Calculated properties

Crystal, Space group, Functional, Result
Mg2PdPt9, P4/mmm, r2SCAN, (ρλ)_max (worst transport axis) 11.2 ×10⁻¹⁶ Ω m²
orthorhombic ZrAgZn₁₄, Amm2, r2SCAN, volume-normalised absorption cross-section of a small spherical particle in water over 400–700 nm 8.2 μm²/μm³; volume-normalised absorption cross-section of a small spherical particle in water over 700–1350 nm 2.8 μm²/μm³
tetragonal PdS, -, r2SCAN, density of states effective mass for electrons 0.42 m_e; conduction band effective density of states Nc at 300 K 6.7e+18 cm⁻³; energy of the next conduction band above the lowest one 2.21 eV; hole effective mass mh* 1.6 m_e; hole DOS effective mass 3.6 m_e; effective DOS Nv (T = 300 K) 1.7e+20 cm⁻³
orthorhombic Cu₅AuZn₆, Cmmm, r2SCAN, R(450 nm) 57 %; R(550 nm) 61 %; R(633 nm) 77 %; R(650 nm) 83 %
La2In3Al2, C2/m, r2SCAN, ε2 at 0.5 eV excluding the intraband (Drude) term 56; ε2 at 0.75 eV excluding the intraband (Drude) term 38; ε2 at 1 eV excluding the intraband (Drude) term 37; ε2 at 1.25 eV excluding the intraband (Drude) term 35; ε2 at 1.5 eV excluding the intraband (Drude) term 31; ε2 at 2 eV excluding the intraband (Drude) term 26
Np2Sb, P63/mmc, r2SCAN, orbital-resolved DOS at EF for Np 6d (eV⁻¹ per Np atom) 0.22; orbital-resolved DOS at EF for Np 5f (eV⁻¹ per Np atom) 1.71; orbital-resolved DOS at EF for Sb 5s (eV⁻¹ per Sb atom) 0.007; orbital-resolved DOS at EF for Sb 5p (eV⁻¹ per Sb atom) 0.47
tetragonal Mg₄TaRh₅, P4/mmm, r2SCAN, bulk modulus 139 GPa
triclinic C₁₉H₁₈N₂, P1̄, HSE06, theoretical Eg^dir 3.23 eV; theoretical Eg^SOC 3.22 eV